Calculated properties

Sr2PdAuIn4 (space group Amm2), (010) surface, 6.8 Å film by r2SCAN+SOC (remark: doubtful: it includes the strain energy of another functional's geometry) -> surface energy σ 0.88 J/m^2
ZnCdS2 (110) (space group I-42d), d_slab = 7.9 Å by vdW-DF-cx (remark: doubtful: it includes the strain energy of another functional's geometry) -> surface energy σ 0.65 J/m^2